With rev-vdW-DF2, we obtain for the band of the symmetric C-H stretch of CH3 bonded to C (2 modes per cell) at the reacting site after the step O-SiMe3* + AlMe2(OiPr) → O-AlMe(OiPr)* + SiMe4 (earlier: SiMe3(NMe2) binds at O-H and loses NMe2 as HNMe2) on alpha-cristobalite SiO2 (101) surface carrying 4.9 × 10¹⁴ single silanols/cm² (slab model with a cell area of 1.6 nm²) (remark: the product may have lower forms) an average length of the bonds undergoing the stretching vibration of 1.102 Å. With rev-vdW-DF2, we obtain for the band of the skeletal bend at Si bonded to three C and O (mixed with the rock of CH3 bonded to Si; one mode per cell) at the reacting site after the step O-H* + SiMe3(NMe2) → O-SiMe3* + HNMe2 on hydroxylated monoclinic HfO2(001), with 7.6 bridging OH per nm² (1.1 nm² cell) (remark: not checked against measurements; the product may have lower forms; less sure, as it couples to atoms that were held) an IIR per cell (E ⊥ surface) of 0.5 km/mol.